## BaSbO<sub>2</sub>Cl(100) surface (Cmcm, No. 63), 11.6 Å film
r2SCAN+D3(BJ) results
ionization potential (IP): 4.94 eV